DFT results

Calculations on PtAl2 in Fm-3m (fluorite-type structure, in tension along [110], other stresses relaxed) with DFT-r2SCAN (remark: this method missed its lab check; in r2SCAN an instability sets in before the peak) yield a theoretical strength as a fraction of the modulus of elasticity E of 0.204.

Calculations on Al1 N1 in P63mc (B4 structure, tensile axis ∥ [10-10], uniaxial stress state) with DFT-r2SCAN (remark: this method missed its lab check) yield a theoretical strength as a fraction of the modulus of elasticity E of 0.123.

With DFT-r2SCAN, we obtain for O2 Si1 in P3121 (α-quartz structure, uniaxial tension along [2-1-10], all other stress components relaxed) (remark: this method missed its lab check; in r2SCAN an instability sets in before the peak) a theoretical strength as a fraction of the modulus of elasticity E of 0.647.